the reaction Ru(CH3)Cp(CO)2* → RuCp(CO)2* + CH3* on Ru(0001) precovered with 6.3 CH3 per nm² (surface cell area 1.59 nm²) was studied in r2SCAN+rVV10//rev-vdW-DF2 (remark: the same calculation in rev-vdW-DF2 missed its lab check on clean surfaces' barriers; the layer rearranges into a higher form than its reference, and a lower one may exist; the search may have missed a lower arrangement of the layer; any barrier to entering the layer is left out), where its apparent activation energy relative to the gas-phase reactant equals -0.80 eV.

Within r2SCAN+rVV10//rev-vdW-DF2, the reaction Ir(EtCp)(chd)* → Ir(cyclo[C(CHCH3)CHCHCHCH])(chd)* + H* on Ir(211) precovered with 7.7 CO per nm² (1.82 nm² cell, chd: 1,3-cyclohexadiene) (remark: the same calculation in rev-vdW-DF2 missed its lab check on clean surfaces' barriers; the barrier may be far too high, as the path may not begin at the reactant's lowest pose) is found to have an apparent activation energy relative to the gas-phase reactant of -1.90 eV.